{"formula": "YInSc8Ga2N12", "sg": "C2/m", "xc": "r2SCAN+D3(BJ)-ATM+SOC", "conduction-band effective mass [m₀]": 0.31}
{"formula": "Ag4Al3InTe8", "sg": "C2, #5", "xc": "r2SCAN meta-GGA", "conduction-band effective mass [m₀]": 0.13}
{"formula": "Ga4As2BrCl", "sg": "Pm, #6", "xc": "DFT-LDA", "remark": "doubtful", "conduction-band effective mass [m₀]": 0.27}
{"formula": "InGaAl4N6", "sg": "Cm", "xc": "GGA-PBEsol", "conduction-band effective mass [m₀]": 0.26}
{"formula": "SnSSe", "sg": "C2/m, #12", "case": "free-standing 2D crystal, layer count 3", "xc": "PBEsol+D3", "remark": "doubtful", "conduction-band effective mass [m₀]": 0.33}
{"formula": "ordered K2Se0.75S0.25", "sg": "Pm-3m, #221", "xc": "GGA-PBE", "conduction-band effective mass [m₀]": 0.33}
{"formula": "CdAlGaSe4", "sg": "I-4", "xc": "LAK", "conduction-band effective mass [m₀]": 0.20}
{"formula": "Li2ZnSi2O6", "sg": "P2, #3", "xc": "RPBE", "remark": "doubtful", "conduction-band effective mass [m₀]": 0.52}
{"formula": "GeBi2Te4", "sg": "R-3m, #166", "case": "free-standing 2D crystal, 1 monolayer", "xc": "rev-vdW-DF2", "conduction-band effective mass [m₀]": 0.10}
{"formula": "magnesium metatitanate (MgTiO3)", "sg": "C2/m, #12", "xc": "DFT-LDA", "conduction-band effective mass [m₀]": 2.65}
{"formula": "ordered AlP0.875Sb0.125", "sg": "Cm, #8", "xc": "GGA-PBE", "remark": "doubtful", "conduction-band effective mass [m₀]": 0.40}
{"formula": "Cu2WS2Se2", "sg": "Fmm2, #42", "xc": "rSCAN", "conduction-band effective mass [m₀]": 1.17}
{"formula": "ordered Ga0.8Al0.2P", "sg": "R3m, #160", "xc": "GGA-PBEsol", "conduction-band effective mass [m₀]": 0.39}
{"formula": "In2Al3P2As3", "sg": "R3m, #160", "xc": "PBE+D3(BJ)", "conduction-band effective mass [m₀]": 0.08}
{"formula": "Ge2Sb2S5", "sg": "P-3m1, #164", "xc": "rev-vdW-DF2", "conduction-band effective mass [m₀]": 0.22}
{"formula": "ordered CaI1.5Br0.5", "sg": "C2/m, #12", "xc": "r2SCAN meta-GGA", "conduction-band effective mass [m₀]": 0.68}
{"formula": "In2TeSe", "sg": "R3m", "xc": "r2SCAN+D3(BJ)", "conduction-band effective mass [m₀]": 0.08}
{"formula": "Y2O2Se", "sg": "I4/mmm", "xc": "TASK", "remark": "doubtful", "conduction-band effective mass [m₀]": 5.92}
{"formula": "Li2TaNbO6", "sg": "R-3, #148", "xc": "vdW-DF-C09", "conduction-band effective mass [m₀]": 0.60}
{"formula": "Mg3Si2GeN3P3", "sg": "P31m, #157", "xc": "GGA-PBEsol", "remark": "doubtful", "conduction-band effective mass [m₀]": 0.46}
{"formula": "Sc2AlInN4", "sg": "Pmm2, #25", "xc": "GGA-PBE", "conduction-band effective mass [m₀]": 0.54}
{"formula": "BiSbSeTe2", "sg": "R3m, #160", "xc": "LAK", "conduction-band effective mass [m₀]": 0.12}
{"formula": "KLi4TaO5", "sg": "P-1, #2", "xc": "vdW-DF2", "remark": "doubtful", "conduction-band effective mass [m₀]": 3.53}
{"formula": "Sc2GaAlS6", "sg": "Cm", "xc": "revPBE", "conduction-band effective mass [m₀]": 0.60}
{"formula": "cadmium(II) chloride (CdCl2)", "sg": "R-3m, #166", "case": "free-standing 2D crystal, layer count 2", "xc": "PBE+D3(BJ)", "conduction-band effective mass [m₀]": 0.42}
{"formula": "Cs2Pb2Cl3Br3", "sg": "Amm2, #38", "xc": "SCAN", "conduction-band effective mass [m₀]": 0.26}
{"formula": "ordered GaTe0.5Se0.5", "sg": "P-3m1, #164", "case": "free-standing 2D crystal, layer count 3", "xc": "r2SCAN+D3(BJ)", "remark": "doubtful", "conduction-band effective mass [m₀]": 0.15}
{"formula": "MoW2O9", "sg": "P-3m1", "xc": "RPBE", "remark": "doubtful: the gap is so narrow that the bands may be inverted", "conduction-band effective mass [m₀]": 0.22}
{"formula": "ScGe2SbS5", "sg": "P3m1, #156", "xc": "DFT-LDA", "remark": "doubtful", "conduction-band effective mass [m₀]": 0.79}
{"formula": "NaLiIn2Te4", "sg": "I422, #97", "xc": "GGA-PBE", "conduction-band effective mass [m₀]": 0.21}
{"formula": "Sn3SSe5", "sg": "Cm", "case": "sheet, 4 layers", "xc": "r2SCAN+D3(BJ)", "remark": "doubtful", "conduction-band effective mass [m₀]": 0.37}
{"formula": "ordered GeS0.5Se0.5", "sg": "P21/m, #11", "case": "free-standing 2D crystal, layer count 4", "xc": "r2SCAN meta-GGA", "conduction-band effective mass [m₀]": 1.81}